Formula & Case & Functional & Remark & Thermochemical threshold energy at 0 K [eV] \\
\hline
gas-phase ion-pair formation e⁻ + nPrSH → CH3CH2CH2S⁺ (rearranged) + H⁻ + e⁻ & parent molecule: 1-propanethiol & ωB97M-V//ωB97X-D3(BJ) & not checked against measurements & 9.79 \\